LiAu3Sn4 (P63mc), r2SCAN structure by PBEsol + Boltzmann transport with a constant mean free path (remark: the same calculation in r2SCAN missed its lab check; so anisotropic that a polycrystal's value can lie far from the mean) -> ordinary weak-field Hall coefficient at 295 K (negative if electron-like) (field along a) 0.604 ×10⁻¹⁰ m³/C, ordinary weak-field Hall coefficient at 295 K (negative if electron-like) (field along c) 5.42 ×10⁻¹⁰ m³/C, ordinary weak-field Hall coefficient at 295 K (negative if electron-like) (averaged over directions) 2.21 ×10⁻¹⁰ m³/C
Li2AuSn2 (I4_1/amd, tetragonal), r2SCAN-optimized geometry by r²SCAN+SOC + Boltzmann transport with a constant relaxation time (remark: the same calculation in r2SCAN missed its lab check on Hall coefficients for a constant mean free path) -> ordinary weak-field Hall coefficient at 295 K (negative if electron-like) (field along a) 3.34 ×10⁻¹⁰ m³/C, ordinary weak-field Hall coefficient at 295 K (negative if electron-like) (field along c) 1.18 ×10⁻¹⁰ m³/C, ordinary weak-field Hall coefficient at 295 K (negative if electron-like) (averaged over directions) 2.62 ×10⁻¹⁰ m³/C
Sr5Al9 (R-3m, rhombohedral), r2SCAN-optimized geometry by r²SCAN + Boltzmann transport with a constant mean free path (remark: this method missed its lab check; so anisotropic that a polycrystal's value can lie far from the mean) -> ordinary weak-field Hall coefficient at 295 K (negative if electron-like) (field along a) 6.21 ×10⁻¹⁰ m³/C, ordinary weak-field Hall coefficient at 295 K (negative if electron-like) (field along c) 3.18 ×10⁻¹⁰ m³/C, ordinary weak-field Hall coefficient at 295 K (negative if electron-like) (averaged over directions) 5.20 ×10⁻¹⁰ m³/C
AlB2-type scandium diboride, r2SCAN-optimized geometry by HSE06 + Boltzmann transport with a constant mean free path (remark: the same calculation in r2SCAN missed its lab check; a component's sign depends on the scattering that is assumed) -> ordinary weak-field Hall coefficient at 295 K (negative if electron-like) (field along a) 0.459 ×10⁻¹⁰ m³/C, ordinary weak-field Hall coefficient at 295 K (negative if electron-like) (field along c) -1.08 ×10⁻¹⁰ m³/C, ordinary weak-field Hall coefficient at 295 K (negative if electron-like) (averaged over directions) -0.053 ×10⁻¹⁰ m³/C
Heusler LuNi2Sn (Fm-3m, cubic), r2SCAN-optimized geometry by PBEsol + Boltzmann transport with a constant relaxation time (remark: the same calculation in r2SCAN missed its lab check on Hall coefficients for a constant mean free path) -> ordinary weak-field Hall coefficient at 295 K (negative if electron-like) 2.96 ×10⁻¹⁰ m³/C
Nb4N5 (I4/m, tetragonal), r2SCAN-optimized geometry by LAK + Boltzmann transport with a constant mean free path (remark: the same calculation in r2SCAN missed its lab check; so anisotropic that a polycrystal's value can lie far from the mean) -> ordinary weak-field Hall coefficient at 295 K (negative if electron-like) (field along a) -2.44 ×10⁻¹⁰ m³/C, ordinary weak-field Hall coefficient at 295 K (negative if electron-like) (field along c) -12.3 ×10⁻¹⁰ m³/C, ordinary weak-field Hall coefficient at 295 K (negative if electron-like) (averaged over directions) -5.74 ×10⁻¹⁰ m³/C
HfNi2Si2 (I4/mmm, tetragonal), r2SCAN-optimized geometry by HSE06 + Boltzmann transport with a constant mean free path (remark: the same calculation in r2SCAN missed its lab check) -> ordinary weak-field Hall coefficient at 295 K (negative if electron-like) (field along a) 1.10 ×10⁻¹⁰ m³/C, ordinary weak-field Hall coefficient at 295 K (negative if electron-like) (field along c) -0.105 ×10⁻¹⁰ m³/C, ordinary weak-field Hall coefficient at 295 K (negative if electron-like) (averaged over directions) 0.698 ×10⁻¹⁰ m³/C
LiPt3B (P-62m, hexagonal), r2SCAN-optimized geometry by r²SCAN+SOC + Boltzmann transport with a constant mean free path (remark: the same calculation in r2SCAN missed its lab check; so anisotropic that a polycrystal's value can lie far from the mean) -> ordinary weak-field Hall coefficient at 295 K (negative if electron-like) (field along a) 1.37 ×10⁻¹⁰ m³/C, ordinary weak-field Hall coefficient at 295 K (negative if electron-like) (field along c) -3.75 ×10⁻¹⁰ m³/C, ordinary weak-field Hall coefficient at 295 K (negative if electron-like) (averaged over directions) -0.340 ×10⁻¹⁰ m³/C
β-tungsten diphosphide, DFT-r2SCAN optimised structure, a0 < c0 < b0 by r²SCAN+SOC + Boltzmann transport with a constant relaxation time (remark: the same calculation in r2SCAN missed its lab check on Hall coefficients for a constant mean free path; a component's sign depends on the scattering that is assumed; so anisotropic that a polycrystal's value can lie far from the mean) -> ordinary weak-field Hall coefficient at 295 K (negative if electron-like) (field along a) -17.2 ×10⁻¹⁰ m³/C, ordinary weak-field Hall coefficient at 295 K (negative if electron-like) (field along b) -9.59 ×10⁻¹⁰ m³/C, ordinary weak-field Hall coefficient at 295 K (negative if electron-like) (field along c) -27.9 ×10⁻¹⁰ m³/C, ordinary weak-field Hall coefficient at 295 K (negative if electron-like) (averaged over directions) -18.2 ×10⁻¹⁰ m³/C
full-Heusler LuPd2Sn, r2SCAN-optimized geometry by HSE06 + Boltzmann transport with a constant mean free path (remark: the same calculation in r2SCAN missed its lab check) -> ordinary weak-field Hall coefficient at 295 K (negative if electron-like) 3.35 ×10⁻¹⁰ m³/C
Pt2Te3 (R-3m, rhombohedral), r2SCAN-optimized geometry by HSE06 + Boltzmann transport with a constant mean free path (remark: the same calculation in r2SCAN missed its lab check; without dispersion, so weakly bound layers or chains may lie too far apart; so anisotropic that a polycrystal's value can lie far from the mean) -> ordinary weak-field Hall coefficient at 295 K (negative if electron-like) (field along a) 8.77 ×10⁻¹⁰ m³/C, ordinary weak-field Hall coefficient at 295 K (negative if electron-like) (field along c) 7.53 ×10⁻¹⁰ m³/C, ordinary weak-field Hall coefficient at 295 K (negative if electron-like) (averaged over directions) 8.36 ×10⁻¹⁰ m³/C
D023-ZrGa3, r2SCAN-optimized geometry by r²SCAN+SOC + Boltzmann transport with a constant mean free path (remark: the same calculation in r2SCAN missed its lab check; so anisotropic that a polycrystal's value can lie far from the mean) -> ordinary weak-field Hall coefficient at 295 K (negative if electron-like) (field along a) -1.38 ×10⁻¹⁰ m³/C, ordinary weak-field Hall coefficient at 295 K (negative if electron-like) (field along c) -0.573 ×10⁻¹⁰ m³/C, ordinary weak-field Hall coefficient at 295 K (negative if electron-like) (averaged over directions) -1.11 ×10⁻¹⁰ m³/C
Cu2Mo3Se4 (P-1, triclinic), r2SCAN-optimized geometry with lattice parameters a < b < c by r²SCAN + Boltzmann transport with a constant relaxation time (remark: this method missed its lab check on Hall coefficients for a constant mean free path; the mean Hall coefficient's sign depends on the scattering that is assumed; so anisotropic that a polycrystal's value can lie far from the mean) -> ordinary weak-field Hall coefficient at 295 K (negative if electron-like) (averaged over directions) -15.9 ×10⁻¹⁰ m³/C
CuAu-type LiBi by RPBE + Boltzmann transport with electron-phonon scattering (remark: the same calculation in r2SCAN missed its lab check on Hall coefficients for a constant mean free path; so anisotropic that a polycrystal's value can lie far from the mean) -> ordinary weak-field Hall coefficient at 295 K (negative if electron-like) (field along a) 1.67 ×10⁻¹⁰ m³/C, ordinary weak-field Hall coefficient at 295 K (negative if electron-like) (field along c) 0.538 ×10⁻¹⁰ m³/C, ordinary weak-field Hall coefficient at 295 K (negative if electron-like) (averaged over directions) 1.29 ×10⁻¹⁰ m³/C, phonon-limited Hall mobility at 295 K (from the means over directions) 10 cm²/(V s)
Nb2GaC MAX phase (P63/mmc), r2SCAN structure by r²SCAN + Boltzmann transport with a constant relaxation time (remark: this method missed its lab check on Hall coefficients for a constant mean free path; a component's sign depends on the scattering that is assumed; so anisotropic that a polycrystal's value can lie far from the mean) -> ordinary weak-field Hall coefficient at 295 K (negative if electron-like) (field along a) -3.79 ×10⁻¹⁰ m³/C, ordinary weak-field Hall coefficient at 295 K (negative if electron-like) (field along c) -0.078 ×10⁻¹⁰ m³/C, ordinary weak-field Hall coefficient at 295 K (negative if electron-like) (averaged over directions) -2.56 ×10⁻¹⁰ m³/C
LaPdSn (Pnma), r2SCAN structure, axes b < a < c by PBEsol + Boltzmann transport with a constant mean free path (remark: the same calculation in r2SCAN missed its lab check) -> ordinary weak-field Hall coefficient at 295 K (negative if electron-like) (field along a) 4.33 ×10⁻¹⁰ m³/C, ordinary weak-field Hall coefficient at 295 K (negative if electron-like) (field along b) -3.47 ×10⁻¹⁰ m³/C, ordinary weak-field Hall coefficient at 295 K (negative if electron-like) (field along c) 3.07 ×10⁻¹⁰ m³/C, ordinary weak-field Hall coefficient at 295 K (negative if electron-like) (averaged over directions) 1.31 ×10⁻¹⁰ m³/C
Lu5Tl3 (P63/mcm), r2SCAN structure by r²SCAN+SOC + Boltzmann transport with a constant mean free path (remark: the same calculation in r2SCAN missed its lab check; the mean Hall coefficient's sign depends on the scattering that is assumed) -> ordinary weak-field Hall coefficient at 295 K (negative if electron-like) (field along a) -2.64 ×10⁻¹⁰ m³/C, ordinary weak-field Hall coefficient at 295 K (negative if electron-like) (field along c) -7.73 ×10⁻¹⁰ m³/C, ordinary weak-field Hall coefficient at 295 K (negative if electron-like) (averaged over directions) -4.34 ×10⁻¹⁰ m³/C
La7Ni16 (I-42m, tetragonal), r2SCAN-optimized geometry by r²SCAN+SOC + Boltzmann transport with a constant relaxation time (remark: the same calculation in r2SCAN missed its lab check on Hall coefficients for a constant mean free path) -> ordinary weak-field Hall coefficient at 295 K (negative if electron-like) (field along a) 8.68 ×10⁻¹⁰ m³/C, ordinary weak-field Hall coefficient at 295 K (negative if electron-like) (field along c) 3.49 ×10⁻¹⁰ m³/C, ordinary weak-field Hall coefficient at 295 K (negative if electron-like) (averaged over directions) 6.95 ×10⁻¹⁰ m³/C
Mg3Pd (P6_3cm, hexagonal), r2SCAN-optimized geometry by r²SCAN + Boltzmann transport with a constant relaxation time (remark: this method missed its lab check on Hall coefficients for a constant mean free path) -> ordinary weak-field Hall coefficient at 295 K (negative if electron-like) (field along a) 2.31 ×10⁻¹⁰ m³/C, ordinary weak-field Hall coefficient at 295 K (negative if electron-like) (field along c) -0.403 ×10⁻¹⁰ m³/C, ordinary weak-field Hall coefficient at 295 K (negative if electron-like) (averaged over directions) 1.41 ×10⁻¹⁰ m³/C
Lu2CoGa8 (P4/mmm, tetragonal), r2SCAN-optimized geometry by r²SCAN+SOC + Boltzmann transport with a constant mean free path (remark: the same calculation in r2SCAN missed its lab check; so anisotropic that a polycrystal's value can lie far from the mean) -> ordinary weak-field Hall coefficient at 295 K (negative if electron-like) (field along a) -2.27 ×10⁻¹⁰ m³/C, ordinary weak-field Hall coefficient at 295 K (negative if electron-like) (field along c) -3.38 ×10⁻¹⁰ m³/C, ordinary weak-field Hall coefficient at 295 K (negative if electron-like) (averaged over directions) -2.64 ×10⁻¹⁰ m³/C
ScCu2 (I4/mmm, tetragonal), r2SCAN-optimized geometry by HSE06 + Boltzmann transport with a constant relaxation time (remark: the same calculation in r2SCAN missed its lab check on Hall coefficients for a constant mean free path) -> ordinary weak-field Hall coefficient at 295 K (negative if electron-like) (field along a) -2.67 ×10⁻¹⁰ m³/C, ordinary weak-field Hall coefficient at 295 K (negative if electron-like) (field along c) 1.17 ×10⁻¹⁰ m³/C, ordinary weak-field Hall coefficient at 295 K (negative if electron-like) (averaged over directions) -1.39 ×10⁻¹⁰ m³/C
orthorhombic TaNi3, DFT-r2SCAN optimised structure, a0 < c0 < b0 by r²SCAN + Boltzmann transport with a constant relaxation time (remark: this method missed its lab check on Hall coefficients for a constant mean free path; so anisotropic that a polycrystal's value can lie far from the mean) -> ordinary weak-field Hall coefficient at 295 K (negative if electron-like) (field along a) 7.37 ×10⁻¹⁰ m³/C, ordinary weak-field Hall coefficient at 295 K (negative if electron-like) (field along b) 2.70 ×10⁻¹⁰ m³/C, ordinary weak-field Hall coefficient at 295 K (negative if electron-like) (field along c) 2.41 ×10⁻¹⁰ m³/C, ordinary weak-field Hall coefficient at 295 K (negative if electron-like) (averaged over directions) 4.16 ×10⁻¹⁰ m³/C
SrPd2Si2 (I4/mmm, tetragonal), r2SCAN-optimized geometry by HSE06 + Boltzmann transport with a constant mean free path (remark: the same calculation in r2SCAN missed its lab check; a component's sign depends on the scattering that is assumed) -> ordinary weak-field Hall coefficient at 295 K (negative if electron-like) (field along a) 0.185 ×10⁻¹⁰ m³/C, ordinary weak-field Hall coefficient at 295 K (negative if electron-like) (field along c) 0.745 ×10⁻¹⁰ m³/C, ordinary weak-field Hall coefficient at 295 K (negative if electron-like) (averaged over directions) 0.372 ×10⁻¹⁰ m³/C
Ir2Al9 (P2_1/c, monoclinic), r2SCAN-optimized geometry with lattice parameters a < b < c by LAK + Boltzmann transport with a constant relaxation time (remark: the same calculation in r2SCAN missed its lab check on Hall coefficients for a constant mean free path; a component's sign depends on the scattering that is assumed) -> ordinary weak-field Hall coefficient at 295 K (negative if electron-like) (averaged over directions) 0.833 ×10⁻¹⁰ m³/C